Computed values

crystal	system	method	remark	log₁₀ of the net reaction rate per surface site (s⁻¹) at 150 °C, side reactions ignored	log₁₀ of the net reaction rate per surface site (s⁻¹) at 250 °C, side reactions ignored	log₁₀ of the net reaction rate per surface site (s⁻¹) at 350 °C, side reactions ignored
amorphous HfO2 surface with an OH density of 6.7 nm⁻²	reaction O-H* + Y(MeCp)3 → O-Y(MeCp)2* + MeCpH (Y(MeCp)3 = tris(methylcyclopentadienyl)yttrium) at a full inhibitor layer of aniline (bound by aniline + OH* → C6H6N* + H2O; 4.2 per nm²), less one molecule per cell,, at a gas pressure of 10 Pa, in a 1.19 nm² simulation cell	transition-state theory on rev-vdW-DF2//r2SCAN+rVV10	not checked against measurements; a surface atom is drawn up, over an unknown barrier; an unconfirmed saddle; one patch of a glass that a learned potential made; with estimated vibrations	-21.5	-18.0	-15.6